Computed values

the bare (111) face of copper (simulation cell cross-section 1.48 nm²) was studied in r2SCAN+rVV10, where its work function equals 4.94 eV.
Within r2SCAN+rVV10, a pseudomorphic Co film on Al(100) (1 ML) is found to have a work function of 4.14 eV, a shortest distance from the first layer to substrate Al of 2.51 Å, a magnitude of the top layer's Hirshfeld spin moment per atom of 1.72 μB and a top layer's d-band centre relative to the Fermi level of -1.58 eV.
Within rev-vdW-DF2, the NH2 adlayer on the Si-terminated TaSi2(10-12) surface (cell cross-section 1.53 nm^2) (remark: the surface itself rearranges; lies above a mixture of thinner and denser layers in rev-vdW-DF2; may be far too high, as forms that rebuild the surface were set aside) is found to have a work function (14.4 per nm²) of 2.37 eV and a mean Bader charge per adsorbate (14.4 per nm²) of -0.77 e.
Within r²SCAN, a freestanding (11-20) thin film (t = 1.78 nm) of molybdenum phosphide (No. 187) (number of atomic layers N = 11) (remark: this method missed its lab check on elements' work functions; magnetic here, unlike the bulk, perhaps spuriously) is found to have a work function of 4.48 eV.
Within r2SCAN+rVV10, pseudomorphic W on 1L-MoS2 (3 monolayers) is found to have a work function of 4.38 eV, a shortest distance from the first layer to substrate S of 2.40 Å, a Bader charge per atom of the first layer of 0.47 e, a magnitude of the top layer's Hirshfeld spin moment per atom of 0.00 μB and a top layer's d-band centre relative to the Fermi level of 0.33 eV.
an adlayer of atomic Mo on Mo/N-terminated β-Mo2N(001) (cell cross-section 1.08 nm^2) was studied in rev-vdW-DF2 (remark: the surface itself rearranges; lies above a mixture of thinner and denser layers in rev-vdW-DF2), where its work function (7.4 per nm²) equals 4.52 eV and its mean Bader charge per adsorbate (7.4 per nm²) equals 0.11 e.
an adlayer of CH3CH(CH2)CH3 on Al-terminated Al3Ta(110) (1.4 nm² cell) was studied in rev-vdW-DF2, where its work function (5.0 per nm²) equals 4.35 eV, its mean Bader charge per adsorbate (5.0 per nm²) equals -0.68 e, its work function (5.7 per nm²) equals 4.32 eV and its mean Bader charge per adsorbate (5.7 per nm²) equals -0.68 e.
Within r²SCAN, a freestanding (001) thin film (t = 1.18 nm) of niobium arsenide (No. 109) (non-symmetric slab, 8 layers of atoms, niobium-terminated upper face decorated with ordered hydrogen adatoms at an areal density of 8.3 nm⁻²) (remark: this method missed its lab check on elements' work functions; magnetic here, unlike the bulk, perhaps spuriously) is found to have a work function (mean of the top and bottom faces) of 5.21 eV.
Within rev-vdW-DF2, one Fe atom on a free-standing trigonal-prismatic (1H) NbS2 monolayer missing one S atom from its upper face (at its adsorption site for approach from above, sheet supercell of 47 atoms) is found to have a work function (on the atom's side) of 5.90 eV.
Within r2SCAN+rVV10, a pseudomorphic Os film on Pt(100) (1 ML) is found to have a work function of 5.71 eV, a shortest distance from the first layer to substrate Pt of 2.64 Å, a Bader charge per atom of the first layer of 0.17 e, a magnitude of the top layer's Hirshfeld spin moment per atom of 0.57 μB and a top layer's d-band centre relative to the Fermi level of -1.55 eV.
an adlayer of atomic C on Al-terminated Al3Ti(110) (1.4 nm² cell) was studied in rev-vdW-DF2 (remark: the surface itself rearranges), where its work function (10.7 per nm²) equals 4.18 eV, its work function (12.1 per nm²) equals 4.27 eV, its work function (12.9 per nm²) equals 4.04 eV and its mean Bader charge per adsorbate (12.9 per nm²) equals -2.65 e.
An isolated [10-10] wire in vacuum, 1.65 nm in diameter, of osmium (No. 194) (72 atoms per unit cell) was studied in r²SCAN (remark: this method missed its lab check on elements' work functions), where its work function equals 4.92 eV.